Simulation summary

Fe3Ni4 in #139 by r2SCAN meta-GGA -> net spin moment 1.62 μ_B/atom
Ga32As31 in #215 by r2SCAN+rVV10 -> ρ_calc 5.31 g/cm³, energy above the convex hull of competing phases 47 meV atom⁻¹, cohesive energy per atom 3.43 eV atom⁻¹, total DOS at the Fermi energy 0.12 per eV per atom
LiCdZn7GaSe2S8 in #4 by r2SCAN meta-GGA -> shear modulus of elasticity 29 GPa, Young's modulus (Y) 76 GPa
GeSi6N4 in #4 by HSE06 hybrid DFT -> calculated bandgap 2.07 eV
RbCuSiTe2Se in C2221 by r2SCAN+rVV10 -> fraction of the Wulff shape covered by the predominant {hkl} family 53 %, flatness of the crystal's equilibrium form 1.1
Ca3MoO6 in #167 by r2SCAN meta-GGA -> ρ_calc 3.85 g/cm³, energy above the convex hull of competing phases 50 meV atom⁻¹, cohesive energy per atom 5.78 eV atom⁻¹
ScHf9N12 in P2/m, (10-2) surface by r2SCAN meta-GGA -> specific surface energy 1.53 J/m2
Nd3SbTe3 in #198 by r2SCAN+rVV10 -> ρ_calc 7.27 g/cm³, energy above the convex hull of competing phases 20 meV atom⁻¹
Be2SeS in #33, S-site P by r2SCAN, against HSE06's band edges -> energy of the defect's acceptor level (E_VBM = 0) 1.16 eV, deepest defect transition level, from the nearer of the VBM and CBM 1.16 eV, E_peak of the acceptor emission 2.76 eV, classical barrier for nonradiative carrier capture 4.57 eV
SrPd3O6 in #65 by HSE06 hybrid DFT -> calculated smallest valence-to-conduction band separation at the same k-point 1.08 eV
Li4Mg24Zn8Hf3O40 in #1 by G₀W₀@r2SCAN -> calculated Eg,dir − Eg (G0W0, no excitonic effects) 0.02 eV
PaSc5C5 in #8, He interstitial by r2SCAN meta-GGA -> binding energy Eb of one inserted He atom -0.67 eV, lattice volume expansion due to a single helium interstitial 3.6 Å³, ΔM_tot of the cell on adding one He atom 0.00 μB
NiMo3F20 in P-1 by r2SCAN+U+rVV10 (remark: the magnetic order is undecided) -> maximum local magnetic moment 1.74 μB, saturation magnetization 0.07 T, lowest energy among non-FM spin configurations, referenced to FM -1 meV per magnetic atom
ScHf2NbGe8 in Imm2 by r2SCAN meta-GGA -> shear modulus of elasticity 74 GPa, Young's modulus (Y) 184 GPa
MgRh2S4 in Fd-3m by r2SCAN+rVV10 -> compression modulus 111 GPa
ThRh3Ag2 in P-3m1 by r2SCAN meta-GGA -> E_form -0.43 eV atom⁻¹
Ca6Hf13N19 in #148 by r2SCAN meta-GGA -> compression modulus 213 GPa
ZnAlAsSe in #160 by HSE06 hybrid DFT -> calculated smallest valence-to-conduction band separation at the same k-point 2.48 eV, calculated band gap with SOC 2.36 eV
Mg2CdF6 in #162, (10-11)-oriented surface by r2SCAN meta-GGA -> CO adsorption energy (r2SCAN) -0.49 eV
Nb5VGe5 in #23 by r2SCAN meta-GGA -> E_form -0.46 eV atom⁻¹
CsSn7Se8S6 in #147 by r2SCAN+rVV10 -> atomic volume 35.2 Å³/atom
YNi4Ga in #65 by r2SCAN meta-GGA -> shear modulus of elasticity 72 GPa, Young's modulus (Y) 186 GPa
Al2WO6 in #162, (10-10)-oriented surface by r2SCAN meta-GGA -> specific surface energy 1.78 J/m2
Li2InBS4 in Pc by HSE06 hybrid DFT -> atomic volume 18.8 Å³/atom
TaNi2Ru in #123 by DFT (PBEsol) -> E_form -0.33 eV atom⁻¹
V2W3O14 in #8 by a fit to the RPA's screening (on r2SCAN's bands) -> inverse screening length 1.27 Å⁻¹
Ra5Sb4Te3 in #164 by r2SCAN+rVV10 -> shear modulus of elasticity 12 GPa, Young's modulus (Y) 32 GPa
Ca5Bi2O2 in #74 by r2SCAN meta-GGA -> atomic volume 24.9 Å³/atom
AlTi2Se4 in #12 by r2SCAN+rVV10 (remark: the magnetic order is undecided) -> net spin moment 0.00 μ_B/atom
CsRbMo3Tc3Sb3Se3 in P21/m by r2SCAN+rVV10 -> E_form -0.47 eV atom⁻¹
Ba7NiFe8As16O44 in #6 by r2SCAN+U -> compression modulus 65 GPa
La4Ac2CuW2O13Cl5 in #2 by r2SCAN+rVV10 -> compression modulus 104 GPa